Simulation summary

CdGa2SiO6 (P-6m2); r2SCAN+D3(BJ); DOS within ~0.2 eV of EF: 0.055 states/eV per atom
ThPt2Ge2 (P4/nmm), +2% biaxial strain in the (001) plane, other dimensions held; r²SCAN; DOS within ~0.2 eV of EF: 0.387 states/eV per atom; E_strained − E_unstrained: 14.88 meV atom⁻¹; average in-plane stress (σxx + σyy)/2 (tensile > 0): 5.970 GPa
tungstenite (WS2) (P6_3/mmc), -2.25% uniaxial strain along [11-20], other dimensions held; rVV10 (remark: doubtful); electron effective mass: 0.52 m_0
TaNbCSi (R3m); TPSS; DOS within ~0.2 eV of EF: 0.675 states/eV per atom